First-principles data

## NbRuRhAl (110) in P4mm, thickness t = 4.2 Å
vdW-DF3-opt2 results
density of electronic states g(E) within roughly 0.2 eV on either side of the Fermi level: 0.708 states/eV per atom

## Ni3CuAl2 (110) in P4/mmm, thickness t = 6.1 Å
HISS results
density of electronic states g(E) within roughly 0.2 eV on either side of the Fermi level: 0.240 states/eV per atom